Simulation summary

With DFT-HSE06, we obtain for barium yttrium zirconium oxide (Ba$_2$YZrO$_6$) (space group C2/m) an electronic density of states near the Fermi level (within about 0.2 eV) of 0.720 states/eV per atom, a shear modulus (VRH average) of 57.13 GPa, an E$_{Hill}$ of 148.0 GPa, a Poisson's ratio ν$_H$ in the Hill approximation of 0.295, a longitudinal sound speed in the polycrystalline material of 5.834 km s⁻¹ and a transverse elastic wave velocity in the polycrystal of 3.143 km s⁻¹.

Calculations on RhLi$_2$Ga intermetallic (space group P4/mmm) with DFT-PBEsol yield an electronic density of states near the Fermi level (within about 0.2 eV) of 0.372 states/eV per atom, an average v$_F$ of 5.728 10⁵ m/s, a Drude plasma energy ħω_p averaged over directions of 5.448 eV, an intraband plasma frequency ω$_p$ (E ∥ ab) of 5.762 eV, a c-axis Drude plasma frequency of 4.758 eV and a mean ρ$_0$ × λ over crystal directions of 11.18 10⁻¹⁶ Ω m².

With AM05, we obtain for CoRh$_2$Pd intermetallic (space group I$\bar{4}$m2) an electronic density of states near the Fermi level (within about 0.2 eV) of 1.707 states/eV per atom, an average v$_F$ of 2.427 10⁵ m/s, a spin polarisation near the Fermi level of -15.64 % and a highest spin magnetic moment among all atomic sites of 1.942 Bohr magnetons.

Calculations on Na2WOCl5 (space group I4mm) with HSEsol yield an electronic density of states near the Fermi level (within about 0.2 eV) of 0.333 states/eV per atom.